{"formula": "reaction of WCl5 with CH3OH to form W(CH3O)Cl4 and HCl in the gas phase", "xc": "ωB97X-D3(BJ)", "W-Cl distance (reacting bond in the first reactant) [Å]": 2.30, "W-Cl Mayer bond order (reacting bond in the first reactant)": 1.10, "Hirshfeld charge on the W in the first reactant [e]": 0.51, "H-O distance (reacting bond in the second reactant) [Å]": 0.96, "H-O Mayer bond order (reacting bond in the second reactant)": 0.98}
{"formula": "transition state (WCl5 + SiF(OH)(OSiH3)2 → W(OSiF(OSiH3)2)Cl4 + HCl, gas phase)", "case": "doublet path; second reactant: a molecular model of a silanol beside a fluoride; surface modeled: silica", "xc": "ωB97X-D3(BJ)", "W-Cl distance (breaking bond) [Å]": 2.59, "W-Cl Mayer bond order (breaking bond)": 0.53, "H-O distance (breaking bond) [Å]": 1.29, "H-O Mayer bond order (breaking bond)": 0.31, "W-O distance (forming bond) [Å]": 1.99, "W-O Mayer bond order (forming bond)": 0.72}
{"formula": "gaseous WClBr3⁻", "case": "quartet, anion of: tribromochlorotungsten", "xc": "ωB97X-D3(BJ)", "W-Cl distance [Å]": 2.332, "W-Br distance (center to ligand) [Å]": 2.480, "smallest Br-W-Br angle [degrees]": 92, "largest Br-W-Br angle [degrees]": 119, "smallest Br-W-Cl angle [degrees]": 91, "largest Br-W-Cl angle [degrees]": 120}
{"formula": "the product complex of the gas-phase reaction WCl5 + Si(NH2)3 → WCl4 + SiCl(NH2)3", "case": "triplet; second reactant: a molecular model of a K centre, which is a threefold Si with an unpaired electron; surface modeled: silicon nitride", "xc": "ωB97X-D3(BJ)", "W-Cl distance (bond that the reaction breaks) [Å]": 5.20, "W-Cl Mayer bond order (bond that the reaction breaks)": 0.00, "Si-Cl distance (bond that the reaction forms) [Å]": 2.06, "Si-Cl Mayer bond order (bond that the reaction forms)": 1.18}